formula; symmetry; case; method; result
BiRhSb; P21/c; antimony-121 Mössbauer spectra; r²SCAN; "Sb IS vs. InSb -0.26 mm/s; Mössbauer quadrupole coupling of antimony 5.60 mm/s; zz component of the Sb electric-field-gradient tensor in its principal axis system -12.8 ×10²¹ V/m²; electric field gradient asymmetry η at the antimony nucleus 0.50"
NbPt12Zn3; P4/mmm; -; r²SCAN; "ε_1 at 633 nm -4.9; imaginary part of the dielectric function at 633 nm 38"
O12P3V2; P21/c; -; r2SCAN+U; heat of formation -2.4 eV atom⁻¹
Sc2Co3Cu; R-3m; -; r²SCAN; "reflectance at a wavelength of 450 nm 53 %; reflectance at a wavelength of 550 nm 57 %; reflectance at a wavelength of 633 nm 59 %; reflectance at a wavelength of 650 nm 59 %"
rock salt SSc; -; -; r²SCAN; density of states at the Fermi energy 0.51 per eV per atom
CuYZn11; C2/m; -; r²SCAN; "elastic stiffness C44 84.7 GPa; elastic stiffness C55 60.2 GPa; elastic stiffness C66 55.5 GPa; elastic stiffness C15 1.7 GPa; elastic stiffness C25 0.0 GPa; elastic stiffness C35 -2.1 GPa"
Ti2AuGa; Cmmm; -; r²SCAN; "Bader partial charge averaged over Ti sites 1.19 e; Bader partial charge averaged over Au sites -1.57 e; Bader partial charge averaged over Ga sites -0.81 e"
MnNa2O4Zn; P2/m; -; r2SCAN+U; "magnitude of C_Q(Mn) 44.1 MHz; frequency of the uppermost Mn NQR line 12.8 MHz"